We ran GGA-PBE on a 2D form of WNbSe3S (+1.6% biaxial strain in its plane) and found that its N(E) within ~0.2 eV of EF is 0.542 states/eV per atom. When NbTi3ZrN5 (No. 107) (+3% biaxial strain in the (001) plane) is calculated with PW91, the N(E) within ~0.2 eV of EF is 0.477 states/eV per atom. When AlNiCu2 (No. 216) (at 10 GPa) is calculated with GGA-PBE, the N(E) within ~0.2 eV of EF is 0.386 states/eV per atom and the mean Fermi velocity ⟨vF⟩ is 8.354 10⁵ m/s. We ran LDA on hcp Ru (P63/mmc) (at 6 GPa) and found that its N(E) within ~0.2 eV of EF is 0.745 states/eV per atom and its mean Fermi velocity ⟨vF⟩ is 7.188 10⁵ m/s. When Nb2TaC3 (No. 187) (on the lattice of TaNb2N3) is calculated with GGA-PBEsol, the N(E) within ~0.2 eV of EF is 0.741 states/eV per atom. When CuO (No. 131) (+3% shear strain between [110] and [001]) is calculated with GGA-PBE, the N(E) within ~0.2 eV of EF is 0.562 states/eV per atom, the mean Fermi velocity ⟨vF⟩ is 2.917 10⁵ m/s, the strain energy Es is 0.424 meV per atom and the σ_shear is 0.411 GPa. When SiGe (No. 119) (on the lattice of SiSn) is calculated with LDA, the N(E) within ~0.2 eV of EF is 0.466 states/eV per atom. We ran GGA-PBEsol on a 2D form of SbNbTe4 (+2% uniaxial strain in its plane, at right angles to a shortest lattice vector) and found that its N(E) within ~0.2 eV of EF is 0.664 states/eV per atom, its strain energy Es is 1.798 meV per atom and its 2D uniaxial stress σ (positive in tension) is 0.722 N/m. We ran rSCAN on NiRuGe2 (No. 11) (-2.4% biaxial strain in the (001) plane) and found that its N(E) within ~0.2 eV of EF is 0.252 states/eV per atom, its strain energy Es is 13.71 meV per atom and its direction-averaged in-plane stress σip (positive for tension) is -6.721 GPa. We ran GGA-PBE on CoFe5Mn (No. 8) (+1.5% biaxial strain in the (100) plane, other dimensions held) and found that its N(E) within ~0.2 eV of EF is 0.960 states/eV per atom, its spin polarization P close to the Fermi level is 40.49 %, its highest spin moment of any atom is 2.494 μB, its strain energy Es is 7.107 meV per atom and its direction-averaged in-plane stress σip (positive for tension) is 6.177 GPa. We ran GGA-PBEsol on Pd3Ti2 (No. 63) (+2.4% shear strain between [010] and [001]) and found that its N(E) within ~0.2 eV of EF is 0.805 states/eV per atom, its strain energy Es is 0.487 meV per atom and its σ_shear is 0.437 GPa. When RhTbSi3 (No. 107) is calculated with GGA-PBEsol, the N(E) within ~0.2 eV of EF is 1.509 states/eV per atom, the spin polarization P close to the Fermi level is -80.83 % and the highest spin moment of any atom is 5.814 μB. We ran r²SCAN on antiperovskite Sc3InN (Pm-3m) and found that its N(E) within ~0.2 eV of EF is 0.476 states/eV per atom, its shear modulus (VRH average) is 88.15 GPa, its Young's modulus E in the Hill approximation is 209.8 GPa, its C11 is 226.1 GPa, its C12 is 55.97 GPa and its C44 is 90.27 GPa. We ran PBE+D3(BJ) on Ga2Au2SSe3 (No. 156) and found that its N(E) within ~0.2 eV of EF is 0.410 states/eV per atom. When Ti2ZrHfSi4 (No. 47) is calculated with vdW-DF-C09, the N(E) within ~0.2 eV of EF is 0.516 states/eV per atom. We ran r²SCAN on InPd2As (No. 31) and found that its N(E) within ~0.2 eV of EF is 0.278 states/eV per atom. We ran GGA-PBE on Al2RhIr (No. 123) and found that its N(E) within ~0.2 eV of EF is 0.311 states/eV per atom, its mean Fermi velocity ⟨vF⟩ is 4.412 10⁵ m/s, its intraband plasma frequency ωp (isotropic average) is 4.553 eV, its Drude ħω_p (ab-plane component) is 4.564 eV, its ħω_p,c is 4.531 eV and its orientation-averaged ρλ product is 17.70 10⁻¹⁶ Ω m². When AgCo (No. 187) is calculated with GGA-PBEsol, the N(E) within ~0.2 eV of EF is 1.141 states/eV per atom, the mean Fermi velocity ⟨vF⟩ is 3.001 10⁵ m/s, the spin polarization P close to the Fermi level is -73.34 % and the highest spin moment of any atom is 1.801 μB. When Si5C3 (No. 6) (-1% uniaxial strain along [100]) is calculated with rev-vdW-DF2, the N(E) within ~0.2 eV of EF is 0.124 states/eV per atom, the strain energy Es is 1.211 meV per atom and the applied uniaxial stress (σ > 0 for tension) is -3.053 GPa. When SbVTe4 (P-6m2) is calculated with LDA, the N(E) within ~0.2 eV of EF is 0.657 states/eV per atom, the spin polarization P close to the Fermi level is -21.65 % and the highest spin moment of any atom is 0.699 μB. We ran revTPSS on AgCs2AsBr6 (No. 123) and found that its N(E) within ~0.2 eV of EF is 0.132 states/eV per atom. When Co3GdB2 (No. 191) is calculated with GGA-PBE, the N(E) within ~0.2 eV of EF is 0.558 states/eV per atom, the spin polarization P close to the Fermi level is 3.81 % and the highest spin moment of any atom is 7.142 μB. When MoTiN2 (No. 25) (+1% biaxial strain in the (100) plane) is calculated with LDA (remark: doubtful), the N(E) within ~0.2 eV of EF is 0.094 states/eV per atom. When MoIrO5 (No. 38) is calculated with r²SCAN, the N(E) within ~0.2 eV of EF is 0.242 states/eV per atom.